Simulation summary

Task: estimate the PET-OMAD-S (machine-learned potential) result for In4BAsSb4 (R3m, no. 160).
Answer: volume 29.8 Å3/atom

Task: estimate the EAM (force field) result for intermetallic Fe3Co2Ni (Cmmm, no. 65) (-1.5% uniaxial deformation along [010]) (remark: doubtful: it relaxed to a cell whose proportions differ from the given one's by over 8%).
Answer: volume 11.4 Å3/atom

Q: What does PET-OMat-S (machine-learned potential) give for TiTa3C4 (titanium tantalum carbide) (Pmmm, no. 47)?
A: The volume is 11.0 Å3/atom.

Q: What does PBEsol give for LaLi2GaO4 (lanthanum lithium gallium oxide) (C2/m, no. 12) (at p = 10 GPa)?
A: The volume is 11.2 Å3/atom.